First-principles data

compound, symmetry, method, formation energy [eV/atom]
hexagonal Rh₃Cd, #194, r2SCAN+SOC, 0.05